Calculated properties

Within rVV10, monoclinic Sn3Bi12S19Cl2 in Cm (middle pair) (remark: doubtful) is found to have a computed largest eigenvalue gap in the neighborhood of the Fermi level of 0.450 eV.
Within HSE, orthorhombic YTaN2O in Pmc21 is found to have a ΔEf of -2.06 eV atom⁻¹.
tetragonal MgNi4Ag4 in I4/mmm was studied in r²SCAN, where its DOS near EF (about ±0.4 eV) equals 0.721 states/eV per atom, its spin polarization near EF equals -51.11 % and its maximum local spin moment equals 0.518 μ_B.
A nanosheet of Zr2NbSe6 was studied in r²SCAN+D3(BJ)-ATM (remark: doubtful), where its DOS near EF (about ±0.4 eV) equals 0.424 states/eV per atom.
Within GGA-PBEsol, a neutral P antisite on the Al site in NiAs-type AlP in P63/mmc (72-atom cell) is found to have a DOS near EF (about ±0.4 eV) of 0.191 states/eV per atom.
The (10-10) face of hexagonal Y3IrAu2In3 in P-62m (6.6 Å film) was studied in SevenNet-0 (machine-learned potential), where its surface energy per unit area equals 0.84 J m-2.
The (110) face of monoclinic CsMoO3 in P21/m (8.0 Å film) was studied in HSE, where its E_vac − E_CBM equals 1.83 eV.
A substitutional Sn impurity at the Mg site in trigonal SrMgAu2Ga2 in P-3m1 (1 in 9) was studied in N12, where its DOS near EF (about ±0.4 eV) equals 0.409 states/eV per atom.